Simulation summary

Compound; Symmetry; observed; Theory; Remark; Formation energy [eV/atom]
TiV5Mn4; P4/mmm; -; GGA-PBEsol; -; -0.3
InGa4P4Sb; Imm2; -; SCAN+rVV10; doubtful: it includes the strain energy of another functional's geometry; -0.3
KSrBr3; Cmcm; -; r2SCAN+rVV10; -; -2.4
Cu2HgGeTe2S2; Pmn21; -; r²SCAN; -; -0.2
BaPdP; I41md; -; OFR2; doubtful: it includes the strain energy of another functional's geometry; -1.0
Ge4Sb4S5Te5; Cm; -; HSE; doubtful: it includes the strain energy of another functional's geometry; 0.0
TlHgInBr3Cl3; P1; -; LAK; doubtful: it includes the strain energy of another functional's geometry; -1.1
CdHg2STe2; Imm2; -; GGA-PBEsol; -; -0.2
D024 ZrPt3; P63/mmc; formation enthalpy = -552 kJ/mol, or -1.43 eV/atom (298 K); DFT-LDA; doubtful: it includes the strain energy of another functional's geometry; -1.1
TiPdAl; P63/mmc; -; HSE; doubtful: it includes the strain energy of another functional's geometry; -0.8
Hf2TaAu; P4/mmm; -; HSE; doubtful: it includes the strain energy of another functional's geometry; -0.2
LaIrAl2; R3m; -; DFT-LDA; doubtful: it includes the strain energy of another functional's geometry; -0.7
Ba2HgAsSb; P21/m; -; SCAN; doubtful: it includes the strain energy of another functional's geometry; -1.0
U2N2Te; I4/mmm; -; mBEEF; doubtful: it includes the strain energy of another functional's geometry; -1.2
Zr2N2O; I4/mmm; -; HSE; -; -2.3
Cs2ZnSnTe4; I-42m; -; HSE; -; -0.8